Simulation summary

When gaseous Mg(iPr-amd)⁻ (singlet, anion of: (N,N'-diisopropylacetamidinato)magnesium) is calculated with ωB97X-D3(BJ), the shortest Mg-N distance (center to ligand) is 2.210 Å, the longest Mg-N distance (center to ligand) is 2.230 Å and the N-Mg-N angle is 60 degrees.